4H-SiC (P63mc) with Se on 1.56% of the Si sites (7.6×10²⁰ cm⁻³), periodic array of neutral dopants, site beside 4 C (quasi-cubic), at the undoped r2SCAN lattice, site symmetry 3m, no spin-orbit coupling / LAK on r²SCAN geometries (remark: not checked against measurements; another form is close in energy, and other methods may prefer it) / calculated average in-gap impurity band energy relative to the VBM: 2.12 eV / calculated offset from the valence band maximum to the bottom of the in-gap dopant band: 1.80 eV / calculated in-gap impurity band maximum above the valence band edge: 2.26 eV / degree of filling of the impurity band in the forbidden gap: 100 % / Se site-projected character of the impurity band (IB) within the bandgap: 21 % / contribution of the atoms neighboring Se to the in-gap impurity band: 46 %